Simulation summary

zinc indium gallium oxide Zn4InGaO7 (space group P63/mmc) | r2SCAN | highest lattice vibrational frequency 679 cm^-1 | mean phonon frequency 333 cm^-1 | first-moment Debye temperature 638 K | widest phononic band gap 0 cm^-1 | ZPE 61.9 meV/atom | specific heat at constant volume at 298 K 0.458 J g⁻¹ K⁻¹
Rh1 S1 Sb1 (space group P213) | r2SCAN | Kurtz–Perry effective second-harmonic generation coefficient dKP 28.4 pm/V | d_max for E(2ω) ∥ E(ω) 38.8 pm/V | index of refraction 4.199 | Miller's ratio 0.006 pm/V
B1 YBi | r2SCAN + SOC (remark: The undoped crystal's own electrons and holes change the coefficient by 10 μV/K or more up to 10²¹ per cm³ at 300 K, up to 10²¹ at 600 K and up to 10²¹ at 900 K, and the second set's often at heavier doping and lower temperature too. Those values, of which some even have their sign reversed, hang on the overlap, and on giving electrons and holes the same relaxation time. r2SCAN can close a real gap. HSE06 gives these bands no gap) | 300 K intrinsic carrier concentration 6.1e+20 per cm³ | 600 K intrinsic carrier concentration 6.2e+20 per cm³ | 900 K intrinsic carrier concentration 6.5e+20 per cm³
As2 Ge2 Se5 (space group P-3m1) | r2SCAN+rVV10 | hull distance 98 meV/atom | cohesive energy per atom 3.21 eV per atom | ρ 5.65 g cm⁻³
Ruddlesden–Popper Ba3Hf2S7 (space group I4/mmm), hole transport | HSE06 + SOC | maximum S²σ/τ at 300 K 10 ×10¹⁰ W/(m K² s) | maximum S²σ/τ at 600 K 30 ×10¹⁰ W/(m K² s) | maximum S²σ/τ at 900 K 47 ×10¹⁰ W/(m K² s)
Ba1 F1 Mg1 P1 (space group P4/nmm), calculated at 600 K | r2SCAN | third- to second-order force ratio F3/F2 in percent at classical thermal displacements 27 | four-phonon percentage of the total scattering rate of heat-carrying phonons 13 | tunnelling contribution as a percentage of thermal conductivity 6
CsClO3 (space group R3m) | r2SCAN (remark: signs depend on the cell's orientation) | r51^el 0.22 pm/V | r13^el 0.19 pm/V | r22^el -0.41 pm/V | r33^el -0.52 pm/V
Al4 O8 Si1 (space group C2/m), calculated at 600 K | r2SCAN | 50% thermal conductivity accumulation frequency 154 cm^-1 | 90% thermal conductivity accumulation frequency 379 cm^-1
Ag1 Al1 O4 Si1 (space group I-4), calculated at 300 K | r2SCAN | grain-interior phonon thermal conductivity parallel to a at 100 nm grain size 3.2 W/m·K | intragranular κ_lat along the b axis (grain size 100 nm) 3.2 W/m·K | lattice contribution to the thermal conductivity along c within one grain of size 100 nm 2.8 W/m·K
C2 Mn1 O6 Zn1 (space group R-3), calculated at 300 K | r2SCAN+U | upper cut-off frequency enclosing 50% of the integrated spectral thermal conductivity κ(ω) for 100 nm grains 102 cm^-1 | upper cut-off frequency enclosing 90% of the integrated spectral thermal conductivity κ(ω) for 100 nm grains 234 cm^-1
barium copper tin sulfide BaCu2SnS4 (space group P3121) | HSE06 + SOC | intrinsic σ/τ at 900 K 0.00023 ×10¹⁸ per Ω m s
Co1 Ge1 Na2 O4 (space group Pc) | r2SCAN+U | hull distance 0.0 meV/atom | ρ 3.75 g cm⁻³
calcite-type AlBO3 (space group R-3c), at 300 K | r2SCAN | median heat-carrier MFP 37 nm | median group velocity of heat-carrying phonons 5.8 km/s | median lifetime of the phonons responsible for heat conduction 6.5 ps
intermetallic Ti3Ni4Bi4 (space group I-42m), calculated at 600 K | r2SCAN | grain-interior phonon thermal conductivity parallel to a at 100 nm grain size 2.5 W/m·K | intragranular κ_lat along the b axis (grain size 100 nm) 2.5 W/m·K | lattice contribution to the thermal conductivity along c within one grain of size 100 nm 2.1 W/m·K
intermetallic Cs2HgPb (space group Cmcm) | r2SCAN | average on-site force constant of Cs 15 N/m | average on-site force constant of Hg 51 N/m | average on-site force constant of Pb 57 N/m
ZnGaAlO4 (space group Imma), electrons | r2SCAN + SOC | 900 K Seebeck coefficient when doped to 1e+18 carriers per cubic centimeter -489 uV/K | 900 K Seebeck coefficient when doped to 1e+19 carriers per cubic centimeter -294 uV/K | 900 K Seebeck coefficient when doped to 1e+20 carriers per cubic centimeter -122 uV/K
niobium germanide Nb5Ge3 (space group I4/mcm), calculated at 600 K | r2SCAN (remark: metallic, and in good metals electrons carry most of the heat; by r2SCAN, their part is 21 W/(m K) at 300 K; the lattice part leaves out scattering by electrons, so may be too high) | phononic part of the thermal conductivity 4.6 W/m·K | monoisotopic lattice thermal conductivity 4.7 W/m·K | lattice thermal conductivity κL for 100 nm grains 3.8 W/m·K | phonon thermal diffusivity 1.9 mm²/s | heat capacity at constant volume (Cv) 2.44 MJ/(m³ K) | heat-capacity-weighted anharmonic linewidth (% of frequency) 1.0
magnesium vanadium oxide Mg2VO3 (space group P-3m1), Mg 2p3/2 core level | r2SCAN+U | core-level binding energy referenced to the VBM 51.99 eV
silver cadmium gallium telluride AgCd2GaTe4 (space group I-42m), negative charge carriers (e⁻) | r2SCAN + SOC | maximum S²σ/τ at 300 K 1.1 ×10¹⁰ W/(m K² s) | maximum S²σ/τ at 600 K 4.5 ×10¹⁰ W/(m K² s) | maximum S²σ/τ at 900 K 12 ×10¹⁰ W/(m K² s)
thorium aluminum carbide ThAl4C4 (space group I4/m) | r2SCAN | Al–C nearest-neighbor distance 1.98 angstrom | Th–C nearest-neighbor distance 2.76 angstrom
type-IV clathrate Si, calculated at 600 K | r2SCAN | lattice contribution to the thermal conductivity parallel to a 21 W/m·K | lattice contribution to the b-axis thermal conductivity 21 W/m·K | c-axis lattice thermal conductivity 21 W/m·K
Sb1 Te2 Tl1 (space group R-3m) | r2SCAN+rVV10 | root mean square atomic displacement (Tl, ∥ c, 298 K) 0.145 angstrom | root-mean-square displacement of thallium perpendicular to the c axis at 298 K 0.150 angstrom | root mean square atomic displacement (Sb, ∥ c, 298 K) 0.137 angstrom | root-mean-square displacement of antimony perpendicular to the c axis at 298 K 0.125 angstrom | root mean square atomic displacement (Te, ∥ c, 298 K) 0.113 angstrom | root-mean-square displacement of tellurium perpendicular to the c axis at 298 K 0.102 angstrom
indium thorium bromide In2ThBr6 (space group C2/c), hole transport | r2SCAN + SOC | 900 K Seebeck coefficient when doped to 1e+18 carriers per cubic centimeter 770 uV/K | 900 K Seebeck coefficient when doped to 1e+19 carriers per cubic centimeter 571 uV/K | 900 K Seebeck coefficient when doped to 1e+20 carriers per cubic centimeter 373 uV/K | 900 K Seebeck coefficient when doped to 1e+21 carriers per cubic centimeter 175 uV/K
Ce1 Cl1 O1 (space group P4/nmm) | r2SCAN+U | F_vib including zero-point energy at 50 K 41 meV/atom | F_vib including zero-point energy at 100 K 38 meV/atom | F_vib including zero-point energy at 200 K 23 meV/atom | F_vib including zero-point energy at 298 K -3 meV/atom | F_vib including zero-point energy at 600 K -121 meV/atom | F_vib including zero-point energy at 1000 K -337 meV/atom